Computed values

With DFT (r2SCAN), we obtain for CePd3In2 in Pnma an interband ε2 (3 eV) of 14 and an interband ε2 (5 eV) of 7.3.